First-principles data

HF2⁻-mediated Ge–Si bond scission in the SiGe model cluster GeH(SiH3)2-SiH3 in water, 1 M etchant, +3 explicit H2O, direct reaction, no adduct formed by r2SCAN-D4/SMD//B3LYP-D4 (remark: this method missed its lab check; the change with temperature is unreliable; ωB97M-V's barriers for Ge and SiGe are far above those from measured etch rates) → log10 of the reaction rate per bond in 1/s from the Eyring equation at 80 °C with 1 M etchant -12.9